Calculated properties

Within PBEsol ΔSCF on r²SCAN+rVV10 geometries, a C atom (in a molecule with no bond to the surface; bonded to 3 C and Hf; one of 2 alike) of intact adsorbed Hf(MeCp)2Me(OMe) on SiO2 (amorphous, Si-CH3 coverage 4.1 nm⁻²) (coverage 0.69 per nm²) (remark: not checked against measurements; one small patch, and a learned potential made the glass) is found to have a core-level C 1s binding-energy shift (relative to C bonded to 3 C and Hf in gaseous Hf(MeCp)2Me(OMe)) of -0.92 eV.